We ran r2SCAN on neutral interstitial potassium (K_i) in KLaGeSe4 in P2_1 (simulation box of 28 atoms) and found that its maximum host-atom displacement is 0.819 angstrom.

We ran PBEsol on TaV3Mn2Os2 in I4mm and found that its electronic density of states near the Fermi level (within about 0.4 eV) is 1.048 states/eV per atom and its enthalpy of mixing ΔH_mix from the P4/mmm end members Ta2MnOs and V2MnOs is 31.17 meV per atom.

We ran r2SCAN+D3(BJ) on a 2D slab of CdI2 in P-3m1 (layer count 2) and found that its E_vac − E_VBM is 6.6 eV.

We ran r2SCAN on the (10-10) surface of Mn3Ga in P63/mmc (4.4 Å film) (remark: not the ground state; doubtful: it includes the strain energy of another functional's geometry) and found that its surface energy γ is 1.9 J m⁻².

We ran PBEsol on Co2AuSn in Pmmm (+1% (100) epitaxial strain, {110} in tetragonal indexing) and found that its electronic density of states near the Fermi level (within about 0.4 eV) is 1.059 states/eV per atom, its spin polarization around the Fermi energy is -46.31 % and its highest spin moment of any atom is 0.671 μ_B.

We ran HSE06 on substitutional mercury on the gold site (Hg_Au) (14-fold site) in Mg2Au3Ag3 in Immm (1-in-12 replacement) and found that its ΔE_sub is 0.4 eV.

We ran BEEF-vdW on a neutral Pd-on-Au antisite in PdAuSnBi in P3m1 (36-atom cell, from the pure elements) (remark: doubtful: it includes the strain energy of another functional's geometry) and found that its defect formation energy is -0.6 eV.

When a neutral vacant aluminum site (Va_Al) (next to 3 P and 1 Sb) in Al4PAsSb2 in P3m1 (simulation box of 32 atoms) is calculated with LDA (remark: doubtful), the total spin magnetic moment of the cell is 0.219 μ_B and the highest spin moment of any atom is 0.015 μ_B.

When a (001) slab of Hf2Ta3 (t_film ≈ 9 Å, surface ∥ parent {433}_cubic, outermost Hf → Zr) is calculated with PBEsol, the electronic density of states near the Fermi level (within about 0.2 eV) is 1.195 states/eV per atom.

When the (11-20) surface of OsTlO3 in R-3 (5.4-Å-thick slab) is calculated with HSE06, the electron affinity (EA) is 3.3 eV.

When the (110) surface of Ta5WMo4 in P4/mmm (4.5-Å-thick slab) is calculated with EAM (force field), the surface energy γ is 2.1 J m⁻².

When InGaAlP3 in Cc is calculated with WC (remark: doubtful), the electron band mass is 0.35 m₀.

We ran SOGGA on substitutional cadmium on the magnesium site (Cd_Mg) in MgNbGa2 in P4/mmm (1-in-8 replacement) (remark: doubtful: it includes the strain energy of another functional's geometry) and found that its ΔE_sub is 0.4 eV.

When a neutral vacant tantalum site (Va_Ta) in Ta2Nb5 in C2/m (simulation box of 28 atoms) is calculated with r2SCAN, the electronic density of states near the Fermi level (within about 0.4 eV) is 1.281 states/eV per atom.

We ran WC on Al substituting for Si in NiSi in Pmmn (25% Al) and found that its electronic density of states near the Fermi level (within about 0.4 eV) is 0.221 states/eV per atom.

When substitutional nitrogen on the carbon site (N_C) (site 1 of 4) in Si8C7Ge in Amm2 (1-in-14 replacement) is calculated with HSE06 (remark: doubtful: it includes the strain energy of another functional's geometry), the ΔE_sub is -0.2 eV.